DFT results

| Formula | Symmetry | System | Functional | γ_surf [J/m2] |
|---|---|---|---|---|
| (110)-oriented LaNiB3O7 surface | Cmme | top layer a half-occupied layer of BO, then O | r2SCAN+U | 1.50 |
| Ti3NiAl2N | Fd-3m | (100) surface, ending in half a plane of Ti over Ti | r²SCAN | 2.70 |
| (110)-oriented Cs2TaCl6 surface | Fm-3m | top layer 2 Cl, then Cs2TaCl2 | r2SCAN+rVV10 | 0.21 |
| (121)-oriented Cu3Mo2O9 surface | P-1 | top layer a half-occupied layer of O, then Cu | r²SCAN | 0.51 |
| (010)-oriented wurtz-kesterite Li2ZnSnSe4 surface | - | top layer LiZnSe2, then LiSnSe2 | r²SCAN | 0.29 |
| silver tetraiodozincate (Ag2ZnI4) | Pmn21 | (110) surface plane, top layer Zn, then I | r2SCAN+rVV10 | 0.27 |
| (001)-oriented HoPdAs surface | Pnma | top layer Pd, then As | r²SCAN | 1.32 |
| MoO3 | Pna21 | (100) surface, ending in O over half a plane of O and Mo | r²SCAN | 0.41 |
| (11-20)-oriented CdGaSbSe surface | R3m | top layer CdGaSbSe, then CdGaSbSe | r2SCAN+rVV10 | 0.55 |
| (110)-oriented Ti3Si surface | P42/n | top layer 2 Ti, then Si | r²SCAN | 1.95 |
| Cr2P5O16 | P2/c | (100) surface, ending in half a plane of O over half a plane of O and O | r²SCAN | 0.88 |
| (010)-oriented Ca5Ga2N4 surface | Cmce | top layer a half-occupied layer of N, then a half-occupied layer of Ca, a half-occupied layer of Ca, a half-occupied layer of N and Ca | r²SCAN | 1.13 |
| (001)-oriented BaTm2S4 surface | Pnma | top layer S, then BaS | r2SCAN+rVV10 | 0.89 |
| (131)-oriented LaY5S6 surface | C2/m | top layer LaY5S6, then LaY5S6 | r²SCAN | 0.68 |
| hexagonal Na3P | P63/mmc | (0001) surface, ending in Na over NaP | r²SCAN | 0.37 |
| (001)-oriented Ti4TaN4 surface | I4/m | top layer Ti4TaN4, then Ti4TaN4 | r²SCAN | 1.65 |